DFT results

r2SCAN meta-GGA run on SrInRhO4 (space group P2/c) finished: magnetic moment per atom = 0.0 Bohr magnetons per atom
HSE06 hybrid DFT run on tetragonal Ba3Ta4TcO15 (space group No. 127) finished: volume per atom = 14 Å^3/atom
vdW-DF3-opt2 run on rhombohedral Ge2SbTe2 (space group No. 166) finished: magnetic moment per atom = 0.0 Bohr magnetons per atom
r2SCAN+rVV10 run on cubic Os2HfGe (space group No. 225) finished: magnetic moment per atom = 0.0 Bohr magnetons per atom
r2SCANh run on rhombohedral LiMnP (space group No. 166) finished: magnetic moment per atom = 0.0 Bohr magnetons per atom
r2SCAN meta-GGA run on monoclinic SrNdCrRuO6 (space group No. 4), (110) slab (remark: may be polar) finished: surface energy = 1.5 J m-2
r2SCAN+U run on monoclinic Zn11CoMo12O48 (space group No. 5) (remark: the magnetic order is undecided) finished: magnetic moment per atom = 0.0 Bohr magnetons per atom
r2SCAN+U run on triclinic CuMn2O4 (space group No. 2) finished: formation enthalpy = -1.6 eV/atom